the gas-phase ligand exchange Ni(acac)2 + SiH(CH3)3 → NiH(acac) + Si(CH3)3(OC(CH3)(CHC(CH3)(O))) (acac: acetylacetonate) was studied in ωB97X-D3(BJ), where its new Ni–H bond length in the first product equals 1.53 Å, its first-product Mayer bond order for the newly created Ni–H bond equals 0.98, its charge on Ni in the first product from Hirshfeld population analysis equals 0.32 e, its d(Si–O) of the new bond in the second product equals 1.68 Å, its second-product Mayer bond order for the newly created Si–O bond equals 1.01 and its Hirshfeld charge on Si in the second product equals 0.45 e.